Calculations on ordered Mg0.25Cd0.25Zn0.5O (Cmmm) with r2SCAN (remark: doubtful) yield a hole mass (harmonic mean over directions) of 0.820 m_e.
With PBEsol, we obtain for Hg1 Mg1 Te3 Zn1 (Pmm2) a hole mass (harmonic mean over directions) of 0.176 m_e, a shear modulus (Hill average) of 15.38 GPa, a Young's modulus (Hill average) of 41.16 GPa, a Poisson's ratio (Hill average) of 0.338 and a longitudinal speed of sound in a polycrystal of 3.273 km/s.